The reaction W-O + HF → W-F + H-O of one molecule with one W-O bond in amorphous WO3 (at one 1.93 Å bond picked as typical, with the attacked W bonded to 6 O, and the leaving O to 2 W at an angle of 109° to the bond, in the product) was studied in r2SCAN+rVV10 (remark: a learned potential made the glass; its cells are open ones, with large voids; the attacked bond doesn't fully break), where its interatomic distance from the attacked W center to the leaving-group O equals 2.17 angstrom, its d(W–F) between the attacked atom and the F from the molecule equals 1.89 angstrom, its distance between the attacking molecule's fluorine and the transferring hydrogen equals 2.15 angstrom and its separation between the departing oxygen and the hydrogen being transferred equals 0.98 angstrom.